Crystal & Space group & Case & Theory & Remark & Result \\
\hline
Zr$_{2}$TaFe & #99 & (110) face, 10.9 Å thick layer & PBEsol & - & electronic density of states near the Fermi level (within about 0.2 eV) 0.984 states/eV per atom; spin polarisation near the Fermi level -2.65 %; maximum spin magnetic moment on a single atom 0.782 Bohr magnetons \\
ZrTi$_{4}$Se$_{10}$ & #164 & neutral Se$_\text{i}$ center, relative to the pure elements, supercell of 45 atoms & HSE06+D3(BJ) & doubtful: it includes the strain energy of another functional's geometry & formation energy 1.24 eV \\
Zn$_{2}$CdO$_{3}$ & #36 & - & CHGNet 0.3.0 (machine-learned potential) & - & Debye temperature from elastic wave velocities 303.2 K \\
Ba$_{2}$CaS$_{3}$ & #164 & Na$_\text{Ba}$ center, substitution level 1/8 & r2SCAN & - & unit cell dimension a 4.341 angstrom; c 10.69 angstrom; average distance from the dopant site to its 6 nearest neighbors 3.143 angstrom; relative variation of the volume per atom -1.777 % \\